Computed values

At the PET-OMat-S (machine-learned potential) level, ordered InAs₀.₂₅P₀.₇₅ (Pm3̄m) (ε = +2% along [110], all other strain components zero) shows an E_strained − E_unstrained of 2.792 meV atom⁻¹ and a uniaxial tensile stress (negative in compression) of 1.943 GPa.
According to DFT (LDA), AgAlSe2 (P3m1) (-0.5% biaxial strain in the (0001) plane) has an E_strained − E_unstrained of 0.437 meV atom⁻¹ and an average in-plane stress (tensile positive) of -0.646 GPa.